DFT results

Compound, Symmetry, System, Functional, Remark, Result
the gas-phase abstraction TiCpCl3 + H → TiCpCl2 + HCl, -, -, transition-state theory with Eckart tunneling on r²SCAN-D4//ωB97X-D3(BJ), not checked against measurements, log10 k_HPL at 100 °C (k in cm³/molecule/s) -11.2; log10 k_HPL at 200 °C (k in cm³/molecule/s) -11.1; log10 k_HPL at 300 °C (k in cm³/molecule/s) -11.0; log10 k_HPL at 400 °C (k in cm³/molecule/s) -11.0
Al3Sc, Pm-3m, Li on Sc's site, PBEsol on r²SCAN geometries, not checked against measurements, "Li impurity formation energy, referenced to bulk Li and bulk Sc 1.66 eV"
"thermal ALD of RuAl on Al-terminated RuAl(100) from [RuCl2(CO)3]2, then Al(CH3)3", -, "doses: 10 Pa for 2 s then 100 Pa for 10 s, with 5 s purges", a mean-field microkinetic model on rev-vdW-DF2 (worse than guessing on published processes), "this model missed its lab check; growth from the precursor alone may be false; the model has no sink for the precursor's carbon, so any that stays limits growth; saturation is unsure, as dense layers rebuild the surface; the cycles deposit an excess of the co-reactant's metal, with solid C favoured; the co-reactant alone keeps depositing its own metal", net growth per cycle (GPC) of Al at 400 °C 3.4 atoms/nm²; net growth per cycle (GPC) of Ru at 400 °C 0.15 atoms/nm²
gas-phase dissociation GeHMeCl2⁻ → GeHMeCl + Cl⁻, -, -, ωB97M-V//ωB97X-D3(BJ), not checked against measurements, ΔE_diss(0 K) 1.39 eV
gaseous ZnF2, -, -, PBE0-D3(BJ), -, "permanent dipole moment 0.00 D; E_HOMO -10.58 eV; theoretical HOMO-LUMO separation 8.65 eV; zero-point vibrational energy 10.4 kJ mol⁻¹; S° at T = 298 K 252 J/(mol K); strongest infrared absorption peak, harmonic wavenumber 787 cm^-1"
the gas-phase dissociation MoO2(NH2)2 → MoO2(NH2) + NH2, -, -, PBE0-D3(BJ)//ωB97X-D3(BJ), not checked against measurements, D_0 3.73 eV
F at the Rh(111)/Ti(0001) coincidence interface, -, "one solute atom per 1.00 nm², matched at 16:13 surface cells, rotated by 13.9°, Ti strained by 1.6% and 1.6%", r²SCAN, "this method missed its lab check; an idealized interface, with no sites tried inside the Ti; a lower structure may exist; the conductor would break within itself first", "solute-induced change in the work of separation per solute atom in the Rice-Wang model, solute on the Rh side after fracture (negative = embrittling) 0.76 eV; segregation-induced change in ideal work of fracture per unit area, solute ending up on the Rh fracture surface 0.12 J m-2"
SiI3N(C(CH3)(NCH3))(CH3)* on CoSi(100) (Co/Si termination), -, -, rev-vdW-DF2, "a lower, chelated state may have been missed; some starts fell apart, so it may be short-lived", minimum bond length from adsorbed-species nitrogen to surface silicon 1.89 Å; minimum bond length from adsorbed-species nitrogen to surface cobalt 2.06 Å; minimum bond length from adsorbed-species carbon to surface cobalt 2.06 Å; minimum bond length from adsorbed-species iodine to surface cobalt 2.54 Å; length of the longest C-N bond within the adsorbed species 1.48 Å; carbon–carbon bond length in the adsorbate 1.52 Å
wurtzite GaN with 16.7% Lu on the cation sublattice, -, "(0001) film at +1% biaxial strain, one quasi-random Ga40Lu8N48 cell", GGA-PBEsol, the same calculation in r2SCAN+rVV10 missed its lab check, ε∞ (E ⊥ c) 6.20; high-frequency dielectric constant parallel to the c axis 6.34
gas-phase reaction Ru(hfac)2(CO)2 → Ru(hfac)(CO)2 + hfac, -, hfac: hexafluoroacetylacetonate, a collision-limit estimate on ωB97M(2)//PBE0-D3(BJ) with Lindemann falloff, not checked against measurements, "upper bound on the rate constant as log10(k/s⁻¹), 300 °C, 100 Pa N2 -10.7"
rhodium aluminide, Pm-3m, "suspended (110)-oriented film, 0.84 nm in thickness,, 4 atomic layers", RPBE on rescaled r²SCAN geometries, not checked against measurements, excess energy with respect to bulk at 0 K 0.334 eV per atom; effective surface energy γ_eff at 0 K (excess energy per nominal area) 1.66 J m-2
reaction [Mn(H2O)6]²⁺ + C2H2N3⁻ ⇌ [Mn(C2H2N3)(H2O)5]⁺ + H2O in aqueous solution, -, "ligand, in any protonation state: 1,2,4-triazole", ωB97M-V/SMD//B3LYP-D4 with 12 explicit outer waters, this method missed its lab check; the method's mean absolute error on like measurements is 1.8 log units, binding constant expressed as log10 K at 25 °C 3.6; standard Gibbs free energy of reaction at 25 °C -20.6 kJ mol⁻¹